First-principles data

orthorhombic La<sub>2</sub>Ca<sub>2</sub>O<sub>5</sub> (Cmcm, orthorhombic)
functional: r2SCAN
formation energy per atom: -3.39 eV/atom

monoclinic WZnSiN<sub>4</sub> (Pm, monoclinic)
functional: r2SCAN
formation energy per atom: -0.62 eV/atom

monoclinic Hf<sub>2</sub>Mg<sub>2</sub>Na<sub>3</sub>O<sub>6</sub>N (C2/m, monoclinic)
functional: r2SCAN
formation energy per atom: -2.67 eV/atom

tetragonal Co<sub>2</sub>CuO<sub>4</sub> (I4<sub>1</sub>/amd, tetragonal)
functional: HSE06
formation energy per atom: -1.15 eV/atom

monoclinic NbCuCO<sub>5</sub> (P2<sub>1</sub>/c, monoclinic)
functional: r2SCAN+rVV10
formation energy per atom: -1.83 eV/atom

YGa3Ge (Pnma)
functional: r2SCAN
formation energy per atom: -0.48 eV/atom

Mo3Be4B4 (I4/mmm)
functional: r2SCAN
formation energy per atom: -0.32 eV/atom

tetragonal V<sub>4</sub>O<sub>5</sub> (I4/m, tetragonal)
functional: r2SCAN
formation energy per atom: -2.47 eV/atom

La2AcMnPO3Se (P4/nmm)
functional: HSE06
formation energy per atom: -2.75 eV/atom

orthorhombic HfSiF<sub>8</sub> (Pca2<sub>1</sub>, orthorhombic)
functional: r2SCAN+rVV10
formation energy per atom: -3.73 eV/atom

tetragonal YC (I-42d, tetragonal)
functional: r2SCAN+rVV10
formation energy per atom: -0.36 eV/atom

monoclinic ReN<sub>2</sub> (P2<sub>1</sub>/c, monoclinic)
functional: PBEsol
formation energy per atom: -0.06 eV/atom

tetragonal MnLiSb (P4/nmm, tetragonal)
functional: r2SCANh
formation energy per atom: -0.57 eV/atom

BaMn2Cr2F12 (P-4m2)
functional: r2SCAN
formation energy per atom: -3.22 eV/atom

monoclinic TiZn<sub>3</sub>N<sub>2</sub> (Cm, monoclinic), non-spin-polarized
functional: r2SCAN
formation energy per atom: -0.63 eV/atom

rhombohedral MoLiAsS (R3m, rhombohedral)
functional: r2SCAN+rVV10
formation energy per atom: -0.83 eV/atom